Within Stillinger-Weber (force field), ordered CdS0.6Te0.4 in R3m, No. 160 is found to have a GH of 27.92 GPa, a Hill-averaged Young's modulus of 70.79 GPa, an elastic constant C11 of 86.51 GPa, an elastic constant C12 of 31.19 GPa, an elastic constant C13 of 30.85 GPa and an elastic constant C33 of 99.67 GPa.
Au1 K1 Na2 S2 in Pnnm, No. 58 was studied in GGA-PBEsol, where its GH equals 6.54 GPa, its Hill-averaged Young's modulus equals 17.20 GPa, its ν_VRH equals 0.314, its longitudinal wave speed cL in a polycrystal equals 2.645 km/s and its polycrystalline shear wave velocity equals 1.377 km/s.